First-principles data

Task: estimate the r2SCAN+rVV10 result for Pb2(BO3)Br in P321, No. 150.
Answer: ΔE_f -1.79 eV/atom

Task: estimate the r2SCAN+rVV10 result for Li3NbO4 in I-42m, No. 121.
Answer: ΔE_f -2.60 eV/atom

Task: estimate the r2SCAN+rVV10 result for BeCO3 in Cc, No. 9.
Answer: ΔE_f -2.01 eV/atom
In experiments on BeCO3 (phase not stated), the formation enthalpy is -1024 kJ/mol.

Task: estimate the DFT (r2SCAN) result for wurtz-stannite Li2CdSiS4.
Answer: ΔE_f -1.14 eV/atom

Task: estimate the r2SCAN+rVV10 result for TlPb2S2Cl in Cmme, No. 67.
Answer: ΔE_f -0.82 eV/atom

Q: What does r2SCAN+D4 give for beta-CdC2O4?
A: The ΔE_f is -1.30 eV/atom.

Q: What does DFT (r2SCAN) give for Rb2Mo3O10 in Pnma?
A: The ΔE_f is -2.20 eV/atom.

Q: What does DFT (PBEsol) give for MoCoP2 in P63/mmc?
A: The ΔE_f is -0.74 eV/atom.

Task: estimate the DFT (r2SCAN) result for Li5P in P-3m1, No. 164.
Answer: ΔE_f -0.45 eV/atom

Q: What does DFT (r2SCAN) give for NdV2O6(IO3) in Pbcm, No. 57?
A: The ΔE_f is -2.24 eV/atom.

Q: What does r2SCAN+rVV10 give for KPbCl3 in R-3, No. 148?
A: The ΔE_f is -1.76 eV/atom.

Q: What does DFT (r2SCAN) give for Rb2BaBiH in P4/mmm?
A: The ΔE_f is -0.61 eV/atom.

Q: What does DFT (r2SCAN) give for Cu2PdWSe4 in P-42m, No. 111?
A: The ΔE_f is -0.38 eV/atom.

Task: estimate the hybrid DFT (HSE06) result for BaTeO3 in R3m.
Answer: ΔE_f -1.84 eV/atom

Q: What does hybrid DFT (HSE06) give for Li2ZrN2 in P-3m1, No. 164?
A: The ΔE_f is -1.22 eV/atom.

Q: What does r2SCAN+rVV10 give for Rb2TaNbN4 in I-4, No. 82?
A: The ΔE_f is -1.08 eV/atom.